Calculated properties

Crystal & Symmetry & Theory & Birefringence in HSE06 & Refractive index in HSE06 \\
\hline
RbAg2PO4 & No. 121 & HSE06, on the structure from r2SCAN, of the electrons alone, at long wavelengths & 0.025 & 1.775 \\